formula	symmetry	method	ΔHf [eV atom⁻¹]
Gd(SO4)(OH)	P21/c	DFT-r2SCAN	-2.25